Simulation summary

RPBE on r²SCAN geometries gives a nickel-for-nitrogen substitution (Ni_{N}) in NbN (space group P6̄m2, #187) (chemical potentials bounded by the elemental phases or spontaneous vacancy formation, competing compounds not considered) (remark: not checked against measurements) a solution energy (Nb-rich, Ni from bulk Ni) of 4.57 eV and a solution energy (N-rich, Ni from bulk Ni) of 6.48 eV.